Computed values

We ran r2SCAN meta-GGA on an Os substitutional on Fe (OsFe) in tetragonal FeSi2 (1 in 8) and found that its substitution energy is 0.3 eV.

We ran r2SCAN meta-GGA on a Sn substitutional on Ge (SnGe) (4-fold site) in orthorhombic GaCo4Y2Ge3 [#21] (1 in 9) and found that its substitution energy is 0.7 eV.

When a Rh substitutional on Te (RhTe) in hexagonal GaTe [#194] (1 in 16) is calculated with PET-OMat-S (machine-learned potential) (remark: doubtful: it includes the strain energy of another functional's geometry), the substitution energy is 2.2 eV.

We ran AM05 on a Mg substitutional on Al (MgAl) in tetragonal Al2GaInN4 [#121] (1 in 8) (remark: doubtful: it includes the strain energy of another functional's geometry) and found that its substitution energy is 3.0 eV.